Calculated properties

| Crystal | Case | Functional | Remark | Passivation reaction energy relative to Cl₂ molecules, with the Fermi level at Si₀.₇₅Ge₀.₂₅ midgap (negative if exothermic) [eV] | Passivation energy E_pass (HCl in, 1/2 H₂ out, negative = exothermic) at midgap Fermi level of Si₀.₇₅Ge₀.₂₅ [eV] |
|---|---|---|---|---|---|
| SiO₂ on strained Si₀.₇₅Ge₀.₂₅(110), lattice-matched in-plane to Si | Si dangling bond (backed by three Si, a centre of the Pb family) with added Cl near the interface, located in Si₀.₇₅Ge₀.₂₅, interface 1 at a distance of 1.0 Å | HISS | one site in one model; the site was built around H, so may be tight; a lower structure may be missing; not checked against measurements | -2.57 | -1.56 |